First-principles data

r²SCAN+rVV10 gives Si-doped tetragonal Hf0.5Zr0.5O2 (P42/nmc) with 6.25% of the cation sites substituted (0% biaxial strain relative to the polar phase's (111) plane, lowest-energy orientation for this phase, one Hf15Zr15Si2O64 SQS cell) (remark: the tetragonal cell is distorted, and is tetragonal only on average) a mean atomic charge of Si from Bader analysis of 3.31 e, a mean atomic charge of Hf from Bader analysis of 2.73 e, a mean atomic charge of Zr from Bader analysis of 2.70 e and a mean atomic charge of O from Bader analysis of -1.38 e.